According to DFT (r2SCAN), ScCoGa5 intermetallic (No. 123) has a cell volume per atom of 15.7 Å³/atom.

At the DFT (PBEsol) level, Ti2MnRu3 intermetallic (No. 123) shows a net spin moment of 0.54 μ_B/atom.